RPBE//r²SCAN+rVV10 run on amorphous InGaZnO4 with 6.9 OH/nm², reaction O-H* + O-BCl2* → (O)2BCl* + HCl (later ligand exchange; following O-H* + BCl3 → O-BCl2* + HCl; the grafted B is bonded to one O and one OH of the surface), 1.16 nm² cell (remark: not checked against measurements; one patch of a glass that a learned potential made) finished: desorption energy of the gaseous product = 0.05 eV
RPBE//r²SCAN+rVV10 run on alpha-cristobalite SiO2 (101) surface, single silanol coverage 4.9 /nm², reaction O-ZrCl3* + H2O + H2O → O-ZrCl2(OH)* + HCl + H2O (co-reactant's ligand exchange; following O-H* + ZrCl4 → O-ZrCl3* + HCl; the grafted Zr is bonded to one O and one OH of the surface), 1.63 nm² cell (remark: not checked against measurements) finished: co-adsorption energy of both molecules before reaction, negative if bound = -0.85 eV, energy of reaction between isolated reactants and isolated products = 0.25 eV, ΔE_rxn from the separated reactants to the adsorbed products, prior to desorption = -0.17 eV, total E_des of the two product gases = 0.41 eV